vdW-DF run on Ag5NiSn2 (Pmm2) finished: formation energy from the elements = 0.10 eV/atom
SevenNet-0 (machine-learned potential) run on CdInAlO4 (R3m) finished: formation energy from the elements = -1.91 eV/atom
SevenNet-0 (machine-learned potential) run on AgCuAl2 (P3m1) finished: formation energy from the elements = -0.04 eV/atom
DFT (r2SCAN) run on Mg2CdZnO4 (P4/mmm) finished: formation energy from the elements = -2.09 eV/atom
r2SCAN+rVV10 run on Sn3Pb3C4Ge2 (P3m1) finished: formation energy from the elements = 0.93 eV/atom
DFT (LDA) run on V2TaNbSe8 (C2/m) finished: formation energy from the elements = -0.66 eV/atom
DFT (PBEsol) run on IrV2NbO8 (Cmmm) finished: formation energy from the elements = -2.17 eV/atom
PET-OMat-S (machine-learned potential) run on LiPSe2 (C2/m) finished: formation energy from the elements = -0.50 eV/atom